r2SCAN+rVV10 predicts that thallium gallium selenide (TlGaSe2) (space group C2/m) has a crystallographic density Dx of 6.47 g cm⁻³ and a crystal binding energy relative to isolated atoms of 3.32 eV atom⁻¹. Measurements on TlGaSe2 (C2/c) find a density of 6.4 g/cm³.